Simulation summary

crystal & space group & case & theory & remark & result \\
\hline
gaseous Si(SiH3)3 & - & name: tris(silyl)silicon & ωB97X-D3(BJ) & - & central Si partial charge (Hirshfeld) 0.00 e; Hirshfeld charge on each silyl ligand 0.00 e; Hirshfeld spin population on the central Si atom 0.70; Hirshfeld spin population on each silyl ligand 0.10 \\
SiH3Cl adsorbed on Si-terminated tetragonal MoSi2(112) precovered with 14.5 F per nm² & - & 1.24 nm² cell & rev-vdW-DF2 & this method missed its lab check on clean surfaces; the surface itself rearranges; the layer has a lower arrangement that the search missed; may include a further rebuilding of the surface & chemisorption or physisorption energy (negative if bound) -0.35 eV; adsorption energy penalty vs. the clean surface (positive = weaker binding) -0.01 eV \\
homogeneous gas reaction in which TiF$_4$ and Al(C$_2$H$_5$)$_3$ swap ligands to yield Ti(C$_2$H$_5$)F$_3$ and Al(C$_2$H$_5$)$_2$F & - & - & ωB97X-D3(BJ) & - & reaction entropy change ΔS at 298 K and a pressure of 1 bar 33.4 J/(mol K); ΔZPE of reaction -0.4 kJ mol⁻¹ \\
a-SiO$_2$ (4.1 OH/nm²) & - & reaction O-H* + Ru(EtCp)(NC4H4) → O-Ru(EtCp)* + pyrrole (Ru(EtCp)(NC4H4) = (ethylcyclopentadienyl)(pyrrolyl)ruthenium), 1.45 nm² cell, gas at 10 Pa & transition-state theory on HSE06-D3(BJ)//r2SCAN+rVV10 & r2SCAN+rVV10 missed its lab check on sticking probabilities; a lower path may exist; one patch of a glass that a learned potential made; the slab has a lower form & Arrhenius parameter E$_a$ for the rate constant from the adsorbed state at 250 °C 1.21 eV; lg(k/s⁻¹) for the reaction starting from the adsorbed state, 250 °C 1.0; log10 of the rate constant of the reverse reaction in s⁻¹ at 250 °C 9.9; log10 of the reactive sticking coefficient at 250 °C -5.1 \\
Ru & P63/mmc & solute Mo on the (0001) surface, unreconstructed, with the A step (close-packed, with a square microfacet), on the vicinal (01-19) surface with terraces 10.5 Å wide on average, between A and B steps in turn, one Mo per 8.1 Å of step, with Mo attached to the step as an adatom & GGA-PBEsol & - & z − z(unrelaxed step edge) -0.23 Å; signed horizontal distance from the ideal, unrelaxed step edge (downhill positive) 2.20 Å; d$_{min}$(Mo-Ru) 2.40 Å \\
the reaction Ta(CH3O)3(NH2)* → Ta(CH3O)3(NH)* + H* on N-terminated ε-TaN(10-11) & - & - & optB88-vdW//rev-vdW-DF2 & the same calculation in rev-vdW-DF2 missed its lab check; a stray imaginary mode, so a lower structure may lie near & activation energy (E$_a$) relative to the adsorbed reactant state 1.12 eV \\
an intermediate of the gas-phase ligand exchange ZnCl2 + AlH(CH3)2 → ZnHCl + Al(CH3)2Cl & - & singlet, with both the old and the new bonds & ωB97X-D3(BJ) & - & d(Zn–Cl) for the bond broken by the reaction 2.34 Å; Zn-Cl Mayer bond order (bond broken by the reaction) 0.57; d(Al–H) for the bond broken by the reaction 1.81 Å; Al-H Mayer bond order (bond broken by the reaction) 0.32; Zn–H separation for the bond created by the reaction 1.64 Å; Mayer bond index of the Zn-H bond that the reaction creates 0.64 \\
amorphous In-Zn oxide (In:Zn = 1:5) & - & O atom (bonded to 1 In and 3 Zn; 3.11 Å from the defect) at an O vacancy holding one H (charge +1; as H on metal; the missing O was bonded to 1 In and 3 Zn; nearest metals Zn at 1.9 Å, Zn at 2.0 Å, In at 2.4 Å, Zn at 2.8 Å and Zn at 3.1 Å) & r²SCAN & such values missed their lab check; a learned potential made the glass; the sign means little, as η is near 1 & nuclear quadrupole coupling constant C_Q of ¹⁷O -3.60 MHz; EFG asymmetry parameter η 0.95 \\
bixbyite In2O3 & Ia-3 & interstitial F next to interstitial H, charge 0 & r²SCAN & such values missed their lab check, which had only other elements & ΔE$_B$(In 3d) w.r.t. perfect bulk (initial-state approx., 1 atom, 5.9 Å from defect center) -0.18 eV \\
S grain-boundary diffusion in fcc Cu along the Σ5 (210)[001] symmetric tilt boundary & - & - & RPBE & the same calculation in r2SCAN missed its lab check & S_Cu–V_Cu pair migration barrier along [001] 0.38 eV; S_Cu–V_Cu pair migration barrier along [1$\bar{2}$0] 0.78 eV; S interstitial(cy) migration barrier along [001] 0.36 eV; S interstitial(cy) migration barrier along [1$\bar{2}$0] 0.79 eV \\
gaseous MoCl(NCMe)2 & - & name: bis(acetonitrile)chloromolybdenum & ωB97M-V without VV10//ωB97X-D3(BJ) & not checked against measurements & mean static electronic polarisability 20.3 Å³ \\
gas-phase dissociation Te(OH)(OiPr)⁺ → Te(OH) + OiPr⁺ (rearranged) & - & - & ωB97M-V//ωB97X-D3(BJ) & not checked against measurements & dissociation energy (T = 0 K) 0.04 eV \\
a-InGaZnO$_4$ (low density, 4.75 g/cc) & - & H atom (neighbours Ga at 1.56 Å (which has 3 O); nearest O at 2.65 and 2.73 Å) at interstitial H (charge -1; as H on metal; nearest metals Ga at 1.6 Å, Zn at 2.4 Å, Ga at 3.3 Å, Zn at 3.4 Å and Zn at 3.5 Å) & HSE06 on r2SCAN geometries & such values missed their lab check, which had only other elements; a learned potential made the glass; usually not the lowest form at this charge & ²H quadrupolar coupling constant (C_Q) 0.069 MHz; EFG asymmetry parameter η 0.10 \\
otherwise H-covered Si(001)-2×1 & - & band of the umbrella of SiH3 bonded to Ge (one mode per cell) at the reacting site after the step SiH4(g) → SiH3* + H* (at the two atoms of one dimer (bare Ge and bare Ge)), 2.4 nm² cell & GGA-PBEsol & the product may have lower forms & vibrational frequency in the harmonic approximation 801 1/cm \\
otherwise unpassivated Al$_{0.25}$Ga$_{0.75}$N(10$\bar{1}$0) surface & - & reaction Mg(C5H5)2(g) + NH2* → NH(MgC5H5)* + C5H6(g) (exchange with a surface group; the two bonds swap partners) at a surface Ga atom, a neighbouring N bears H, 1.29 nm² cell & rev-vdW-DF2//r2SCAN+rVV10 & not checked against measurements; one random arrangement of the alloy & E$_{rxn}$ (separated products vs. separated reactants) -1.78 eV; E(adsorbed products) − E(separated reactants), before desorption -2.30 eV; desorption energy of the gaseous product 0.51 eV \\
Ca-doped polar orthorhombic Hf$_{0.5}$Zr$_{0.5}$O$_2$ (Pca2₁) with Ca on 3.12% of cation sites and charge-compensating vacancies on 1.56% of O sites & - & (001) film at -3% biaxial strain, one quasi-random Zr16Hf15CaO63 cell, single domain, axis 1 the long one and 3 along the polarization as counted from fluorite & DFT-LDA & not checked against measurements; functionals disagree widely & piezoelectric constant e$_{33}$ -0.66 C m⁻² \\
substitutional In at the Si site 1.4 Å below the Si-terminated (011) surface of MnP-type RhSi & - & axes b < a < c, In relaxes off the site & rev-vdW-DF2 & this method missed its lab check on pure metals & reaction energy of In-for-Si substitution by InH$_3$ gas, with 3/2 H$_2$(g) and solid Si as by-products -0.37 eV; segregation energy E$_{seg}$ with respect to the same type of site at a depth of 4.2 Å (negative if this site is favoured) -0.32 eV \\
substrate-free Hf$_{0.5}$Zr$_{0.5}$O$_2$ film with a thickness of 2 cation layers, cut parallel to the (001) plane of the polar Pca21 crystal & - & polar axis c, Hf and Zr in alternate planes, with 1 × (F⁻ added on the positive face and O replaced by F on the negative face) per 26 Å² cell & r2SCAN+rVV10 & not checked against measurements; it may have no barrier to the lower form; only metastable & E$_{surf}$ (mean of both faces, relative to the crystal and free HF and H2O at 0 K) 1.14 J/m²; E$_{form}$ referenced to monoclinic P21/c bulk and free molecular HF and H$_2$O at 0 K 976.0 meV per cation; relative energy (vs. this slab's lowest-energy structure found) 59 meV per cation; vacuum level of the positively polarized surface relative to the negatively polarized surface 0.03 eV \\
dissociation of adsorbed CH$_3$N(C)CH$_2$ into adsorbed CH$_3$N(C)CH and H on Rh(111) & - & - & harmonic transition-state theory on RPBE//rev-vdW-DF2 & - & log₁₀ of the forward rate constant k$_f$ (s⁻¹) at 200 °C 7.2; log₁₀ of the forward rate constant k$_f$ (s⁻¹) at 300 °C 8.4; log₁₀ of the forward rate constant k$_f$ (s⁻¹) at 400 °C 9.2; log₁₀(k_−1/s⁻¹), reverse step, per site with θ = 1 for each reacting adsorbate, T = 300 °C 7.1 \\
intermetallic Al$_3$Sc & #221 & point defect In$_{\mathrm{Al}}$ & RPBE & not checked against measurements & relative formation energy of In (most stable site = 0) under extreme Al-rich conditions, at which a native defect forms at no energy cost 0.00 eV; relative formation energy of In (most stable site = 0) under extreme Sc-rich conditions, at which a native defect forms at no energy cost 0.00 eV; formation energy above that of the most favorable In site, for chemical potentials at the middle of their allowed range 0.00 eV \\
amorphous In-Ga mixed oxide with a molar In-to-Ga ratio of 2:1 & - & Ga atom (bonded to 5 O; to 4 O without the defect; 2.52 Å from the defect) at interstitial H (charge +1; as a hydroxyl; nearest metals Ga at 2.3 Å, Ga at 2.5 Å, In at 2.7 Å, In at 3.1 Å and In at 3.3 Å) & LAK on r2SCAN geometries & such values missed their lab check; a learned potential made the glass; includes a lasting rearrangement of the glass; the sign means little, as η is near 1 & gallium-71 quadrupolar coupling C_Q 10.3 MHz \\
Ir(111)-(2×2) with 0.25 ML of O in fcc sites & - & O atom (bonded to C; O-C 1.17 Å) of intact adsorbed CoCp(CO)2, coverage 0.98 per nm² & RPBE ΔSCF on r2SCAN+rVV10 geometries & its lab check passed, but had no case like this; partly dissociated, with a bond stretched by over 18%; at best metastable, as a reacted form is lower; a bond of the surface opens & O 1s binding energy (referenced to the Fermi level, calibrated to one measured line) 531.04 eV \\
W at the coincidence interface of Ru(0001) with β-Si$_3$N$_4$(0001) & - & one solute atom per 1.58 nm², matched at 25:3 surface cells, rotated by 30°, Si3N4 strained by 2.6% and 2.6% & RPBE & the same calculation in r2SCAN missed its lab check; an idealized interface, with no sites tried inside the Si3N4; includes a transfer of charge that parted faces wouldn't have & change in Griffith work of interfacial separation per solute atom (Rice-Wang, negative if embrittling), solute on the Si$_3$N$_4$ fracture surface 3.15 eV \\
a-In–Ga–Zn–O with cation ratio In:Ga:Zn = 3:1:1 & - & O atom (bonded to 3 In and 1 Zn; 3.09 Å from the defect) at an O vacancy holding two H (charge +2; as one H on metal and a hydroxyl; the missing O was bonded to 2 In and 2 Zn; nearest metals In at 2.0 Å, Zn at 2.2 Å, In at 2.4 Å, Zn at 2.7 Å and Zn at 3.1 Å) & r²SCAN & such values missed their lab check; a learned potential made the glass & nuclear quadrupole coupling constant C_Q of ¹⁷O 3.24 MHz; EFG asymmetry parameter η 0.62 \\